Simulation summary

With r2SCAN, we obtain for Zr6O11 (space group Pmm2, #25) a powder SHG coefficient of 20.8 pm/V, a max. d_SHG (all polarizations parallel) of 29.3 pm/V and a Miller's delta of 0.117 pm/V. With r2SCAN, we obtain for RbTlF4 (space group Pbcm, #57) a powder SHG coefficient of 0.00 pm/V and a max. d_SHG (all polarizations parallel) of 0.00 pm/V. Calculations on Cu3NbTeSe3 (space group R3m) with r2SCAN yield a powder SHG coefficient of 14.2 pm/V, a max. d_SHG (all polarizations parallel) of 21.6 pm/V and a Miller's delta of 0.053 pm/V. Calculations on C11H10Cl2N4OZn (space group Fdd2, #43) with r2SCAN yield a powder SHG coefficient of 1.83 pm/V, a max. d_SHG (all polarizations parallel) of 2.81 pm/V and a Miller's delta of 0.348 pm/V.